DFT results

rev-vdW-DF2 predicts that GeSiCSn in Pm, #6 ((010) plane strained biaxially by -1.5%) has a density of states within about 0.2 eV of the Fermi energy of 0.322 states/eV per atom.
WC predicts that iron monosilicide (FeSi) in F-43m, #216 has a density of states within about 0.2 eV of the Fermi energy of 1.610 states/eV per atom, a mean Fermi velocity ⟨v_F⟩ of 2.181 10⁵ m/s, a spin polarisation near the Fermi level of -68.51 % and a maximum spin magnetic moment on a single atom of 1.466 μB.
In experiments on FeP (Pnma), the ordered moment is 0.37 μB (for Fe, 4.2 K, Fe II site). AM05 predicts that murashkoite (iron monophosphide) has a density of states within about 0.2 eV of the Fermi energy of 0.329 states/eV per atom and a maximum spin magnetic moment on a single atom of 0.557 μB.
PBE+D3(BJ) gives TaMoSb2Cl2 in P-6m2 a density of states within about 0.2 eV of the Fermi energy of 0.594 states/eV per atom.
r2SCAN gives La2Sc2SnSi in I4mm, #107 a density of states within about 0.2 eV of the Fermi energy of 1.225 states/eV per atom.
WC predicts that NiY2O4 in I4/mmm, #139 has a density of states within about 0.2 eV of the Fermi energy of 0.219 states/eV per atom, a spin polarisation near the Fermi level of -36.60 % and a maximum spin magnetic moment on a single atom of 0.524 μB.
PBE gives VSnS3Se in P3m1, #156 a density of states within about 0.2 eV of the Fermi energy of 0.395 states/eV per atom, a spin polarisation near the Fermi level of 75.31 % and a maximum spin magnetic moment on a single atom of 1.161 μB.
PBE predicts that lanthanum hexaboride (LaB6) in Pm-3m, #221 has a density of states within about 0.2 eV of the Fermi energy of 0.122 states/eV per atom.